Compound  Symmetry  Case  Method  Remark  Result  expt.
PdIrGe  No. 189  -  PW91  -  density of states N(E) averaged over approximately E_F ± 0.2 eV 0.657 states/eV per atom  -
FePtMnNi  Pmmm  -  DFT-r2SCAN  -  density of states N(E) averaged over approximately E_F ± 0.2 eV 0.507 states/eV per atom; average electron speed at the Fermi level 4.846 10⁵ m/s; spin polarization around the Fermi energy -39.69 %; highest spin moment of any atom 3.834 Bohr magnetons  -
niobium(IV) carbide  No. 187  -  DFT (LDA)  -  density of states N(E) averaged over approximately E_F ± 0.2 eV 0.790 states/eV per atom; average electron speed at the Fermi level 3.769 10⁵ m/s  -
ZrNbN2  P-6m2  -  DFT-PBE  -  density of states N(E) averaged over approximately E_F ± 0.2 eV 0.392 states/eV per atom; average electron speed at the Fermi level 4.161 10⁵ m/s  -
ZrHfN2  No. 187  +1.6% (0001) biaxial strain  DFT-PBE  -  density of states N(E) averaged over approximately E_F ± 0.2 eV 0.257 states/eV per atom; energy relative to the unstrained structure 10.66 meV per atom; ⟨σ_∥⟩ (tension positive) 9.052 GPa  -
HfPt4Si3  No. 6  -  revTPSS  -  density of states N(E) averaged over approximately E_F ± 0.2 eV 0.358 states/eV per atom  -
Co6MoW  No. 187  -  DFT-PBEsol  -  density of states N(E) averaged over approximately E_F ± 0.2 eV 0.779 states/eV per atom; spin polarization around the Fermi energy -5.98 %; highest spin moment of any atom 0.308 Bohr magnetons  -
RuPt2CoSi4  No. 6  -  DFT-r2SCAN  -  density of states N(E) averaged over approximately E_F ± 0.2 eV 0.175 states/eV per atom; spin polarization around the Fermi energy 19.99 %; highest spin moment of any atom 0.270 Bohr magnetons  -
rock-salt indium(III) arsenide  -  -  DFT-r2SCAN  -  density of states N(E) averaged over approximately E_F ± 0.2 eV 0.538 states/eV per atom; average electron speed at the Fermi level 7.925 10⁵ m/s; Voigt–Reuss–Hill shear modulus 32.36 GPa; E_VRH 84.49 GPa; elastic constant C11 148.8 GPa; elastic constant C12 34.19 GPa  InAs (F-43m): shear modulus = 28 GPa, Young's modulus = 74 GPa
Ag5NI2  No. 166  -  DFT-PBE  -  density of states N(E) averaged over approximately E_F ± 0.2 eV 0.186 states/eV per atom  -
iron palladium  No. 166  -  DFT-PBE  -  density of states N(E) averaged over approximately E_F ± 0.2 eV 0.921 states/eV per atom; average electron speed at the Fermi level 3.673 10⁵ m/s; spin polarization around the Fermi energy -69.22 %; highest spin moment of any atom 2.913 Bohr magnetons  FePd (CuAu (L1_0) type, ordered, P4/mmm): ordered moment = 2.9 μB (for Fe, extrapolated to 0 K, neutron diffraction and magnetization)
Sn4CuAu3  No. 12  (001) biaxial strain, ε_∥ = +2%, ε_⊥ = 0  DFT-r2SCAN  -  density of states N(E) averaged over approximately E_F ± 0.2 eV 0.331 states/eV per atom; energy relative to the unstrained structure 9.317 meV per atom; ⟨σ_∥⟩ (tension positive) 3.419 GPa  -
Bi2LaBa3  No. 71  -  RPBE  -  density of states N(E) averaged over approximately E_F ± 0.2 eV 0.995 states/eV per atom  -
NiCoMn2  No. 10  +2.4% (001) biaxial strain  DFT-PBEsol  -  density of states N(E) averaged over approximately E_F ± 0.2 eV 1.763 states/eV per atom; average electron speed at the Fermi level 2.391 10⁵ m/s; energy relative to the unstrained structure 22.43 meV per atom; ⟨σ_∥⟩ (tension positive) 13.81 GPa  -
PdAg2Cu3Sn2  Pm  -1.6% uniaxial strain along [100]  DFT-PBE  -  density of states N(E) averaged over approximately E_F ± 0.2 eV 0.321 states/eV per atom; axial stress under uniaxial loading (tensile positive) -1.108 GPa  -
SnZrSe4  -  isolated sheet, uniaxially strained in-plane by +1.2%, normal to a shortest lattice vector  DFT-PBE  -  density of states N(E) averaged over approximately E_F ± 0.2 eV 0.192 states/eV per atom  -
NiPtV  No. 44  +2% [100] uniaxial strain  DFT (LDA)  -  density of states N(E) averaged over approximately E_F ± 0.2 eV 0.831 states/eV per atom; average electron speed at the Fermi level 3.353 10⁵ m/s  -
PtZrGe2  No. 31  shear strain of +3% between the [010] and [100] directions  SCAN  -  density of states N(E) averaged over approximately E_F ± 0.2 eV 0.390 states/eV per atom; energy relative to the unstrained structure 3.287 meV per atom; tangential stress 1.996 GPa  -
CuAuSb  No. 25  -0.5% (001) biaxial strain  DFT-PBEsol  -  density of states N(E) averaged over approximately E_F ± 0.2 eV 0.370 states/eV per atom; energy relative to the unstrained structure 0.243 meV per atom; ⟨σ_∥⟩ (tension positive) -0.305 GPa  -
SnAg3  No. 187  -  DFT-r2SCAN  doubtful  density of states N(E) averaged over approximately E_F ± 0.2 eV 0.288 states/eV per atom; average electron speed at the Fermi level 11.23 10⁵ m/s  -
CuAlOS  R3m  -  optB88-vdW  -  density of states N(E) averaged over approximately E_F ± 0.2 eV 0.101 states/eV per atom  -
VTiSi2  No. 47  shear strain of +3.6% between the [100] and [010] directions  SCAN  -  density of states N(E) averaged over approximately E_F ± 0.2 eV 0.636 states/eV per atom; average electron speed at the Fermi level 4.118 10⁵ m/s  -
SnMnTi2  No. 225  -  DFT-PBE  doubtful  density of states N(E) averaged over approximately E_F ± 0.2 eV 1.394 states/eV per atom; average electron speed at the Fermi level 1.557 10⁵ m/s; elastic constant C11 124.6 GPa; elastic constant C12 149.6 GPa; elastic constant C44 -11.10 GPa  -
VCrCN  No. 123  -  LAK  -  density of states N(E) averaged over approximately E_F ± 0.2 eV 0.461 states/eV per atom; average electron speed at the Fermi level 4.426 10⁵ m/s; spin polarization around the Fermi energy -8.71 %; highest spin moment of any atom 2.301 Bohr magnetons  -